DFT results

- Si(111), with one H on each top Si atom, etch step (*Si)3Si• + CF3I(g) → (*Si)3SiI + CF3(g) (the dangling bond taking I from CF3I), 1.15 nm² cell: HSE06-D3(BJ)//r²SCAN+rVV10 with a ωB97M-V cluster correction (remark: not checked against measurements) adsorption energy of the pre-reaction complex (negative if exothermic) -0.35 eV, net energy change from isolated reactants to isolated products -0.76 eV, relative energy of the adsorbed product state (separated reactants = 0) -0.88 eV, E_des of the gaseous product 0.12 eV